First-principles data

Within DFT-HSE06, CdGe<sub>2</sub>O<sub>5</sub> [P-1] is found to have a computed electronic band gap of 3.56 eV.